According to r2SCAN+rVV10, the (212) face of SnAuF₆ (space group P-1, triclinic) (F-terminated, with 2 F beneath) has a filled surface states above valence top of 0.68 eV and a tensile surface stress averaged over directions of 0.5 N/m.
According to r2SCAN, the (10-10) surface of CuH (space group P63mc) (ending in CuH over CuH) has a filled surface states above valence top of 0.19 eV and a tensile surface stress averaged over directions of 0.3 N/m.
At the r2SCAN level, the (010) surface of Mg2PdO4 (space group Cmmm) (ending in half a plane of PdO2 over O) shows a filled surface states above valence top of 0.41 eV, an empty surface states below conduction bottom of 0.47 eV and a tensile surface stress averaged over directions of 1.2 N/m.
According to r2SCAN, the (210) face of rocksalt rubidium fluoride (space group Fm-3m, cubic) (RbF-terminated, with RbF beneath) has a filled surface states above valence top of 0.39 eV and a tensile surface stress averaged over directions of 0.2 N/m.